Computed values

## elemental manganese (P63/mmc, No. 194)
PBEsol results
electronic density of states near the Fermi level (within about 0.4 eV): 1.367 states/eV per atom

## Ca2Rh4InSb3 (P-4m2), neutral Sb vacancy (5-fold site), 30-atom cell
vdW-DF-C09 results
electronic density of states near the Fermi level (within about 0.4 eV): 0.588 states/eV per atom

## Sr2MgGa3Al4 (C222, No. 21), Ga-site Li (5-fold site), substituted fraction x = 1/9
PBEsol results
electronic density of states near the Fermi level (within about 0.4 eV): 0.299 states/eV per atom

## TaNbMo6 (P4/mmm), neutral Ta-on-Nb antisite, 32-atom cell
PBEsol results
electronic density of states near the Fermi level (within about 0.4 eV): 0.518 states/eV per atom

## ZrPd6Bi (P4/mmm, No. 123)
vdW-DF-cx results
electronic density of states near the Fermi level (within about 0.4 eV): 0.439 states/eV per atom

## L12 TaRh3 (Pm-3m, No. 221), Ta-site Fe, substituted fraction x = 1/8
r2SCAN+rVV10 results
electronic density of states near the Fermi level (within about 0.4 eV): 0.608 states/eV per atom
degree of spin polarisation around EF: 4.77 %
cell spin magnetic moment: 4.295 Bohr magnetons
maximum atom-resolved spin moment: 3.550 Bohr magnetons

## Ti2ZrMoSe8, Se-site Sb (next to 1 Mo and 2 Ti) in a sheet, substituted fraction x = 1/16
r2SCAN+D3(BJ)-ATM results
electronic density of states near the Fermi level (within about 0.4 eV): 0.260 states/eV per atom
degree of spin polarisation around EF: 28.13 %
cell spin magnetic moment: 3.169 Bohr magnetons
maximum atom-resolved spin moment: 1.793 Bohr magnetons

## Zr2AgAl2 (P4/mbm, No. 127), neutral Zr vacancy defect, 40-atom simulation cell
v2-sregTM results
electronic density of states near the Fermi level (within about 0.4 eV): 0.559 states/eV per atom

## Ta5WSn2 (P-4m2)
PBEsol results
electronic density of states near the Fermi level (within about 0.4 eV): 0.873 states/eV per atom
alloy formation enthalpy from the Pm-3n parent compounds W3Sn and Ta3Sn: -38.70 meV/atom

## Hf2TiPd2Ni2Sb4 (P1, No. 1), Ni-site Co (site 1 of 2), substituted fraction x = 1/6
r2SCAN+rVV10 results
electronic density of states near the Fermi level (within about 0.4 eV): 0.358 states/eV per atom

## TiPt7 (C2/m, No. 12), Ti-site Mg, substituted fraction x = 1/4
PBEsol results
electronic density of states near the Fermi level (within about 0.4 eV): 0.823 states/eV per atom

## Ni6InGa (P4/mmm, No. 123), neutral Ga on the In site, 32-atom simulation cell
r2SCAN+rVV10 results
electronic density of states near the Fermi level (within about 0.4 eV): 0.696 states/eV per atom
degree of spin polarisation around EF: -50.70 %
cell spin magnetic moment: 7.446 Bohr magnetons
maximum atom-resolved spin moment: 0.440 Bohr magnetons